Simulation summary

HSE06+D3(BJ)//r²SCAN+rVV10 run on a single Ru adatom on Si(111), with one CH3 on each top Si atom, unreacted with the surface (remark: the same calculation in r2SCAN+rVV10 missed its lab check; may include a change of the surface itself; an atom lies within the surface) finished: binding energy relative to the free atom (positive = bound) = 4.50 eV
r²SCAN+rVV10 run on lone Co adatom on TiN(111) with F filling all the sites that the next N layer would occupy, unreacted with the surface (remark: this method missed its lab check; rests on an intact structure that is metastable against reacting with the surface; an idealized termination) finished: binding energy relative to the free atom (positive = bound) = 0.95 eV
r²SCAN+rVV10 run on Bi/α-Al2O3(0001) (single adatom, clean surface), unreacted with the surface (remark: this method missed its lab check) finished: binding energy relative to the free atom (positive = bound) = 0.89 eV